Simulation summary

When tetragonal CrSe₂ (space group I4̄2d, No. 122) is calculated with PBE, the magnetization M is 0.67 μB per atom.

When rhombohedral Zr₃Ni₇B₂ (space group R3̄m, No. 166) is calculated with r2SCAN, the magnetization M is 0.18 μB per atom.

We ran r2SCAN on triclinic Na₇CuF₉ (space group P1, No. 1) (remark: the magnetic order is undecided) and found that its magnetization M is 0.06 μB per atom.

When monoclinic Cs₂HfTe₃ (space group C2/c, No. 15) is calculated with PBE, the magnetization M is 0.00 μB per atom.

We ran PBE on rhombohedral ordered TiCo₂Sn₀.₅Si₀.₅ (space group R3̄m, No. 166) and found that its magnetization M is 0.50 μB per atom.

We ran r2SCAN on rhombohedral ZrTa₃O₆ (space group R3̄, No. 148) and found that its magnetization M is 0.00 μB per atom.

When LiAgPdI6 (space group R3) is calculated with r2SCAN+rVV10, the magnetization M is 0.00 μB per atom.

We ran PBE on EuGe (space group P21/c) and found that its magnetization M is 3.50 μB per atom.